DFT results

an O vacancy near the interface of orthorhombic Hf0.5Zr0.5O2(100) on amorphous SiO2, 0.7 Å into the orthorhombic Hf0.5Zr0.5O2 from interface 1, at a site bonded to 1 Hf + 1 Zr by HISS (remark: one site in one model; a lower state of another sort isn't counted; the same calculation in HSE06 missed its lab check) → transition level above valence band of orthorhombic Hf0.5Zr0.5O2 (+2/+1) 5.05 eV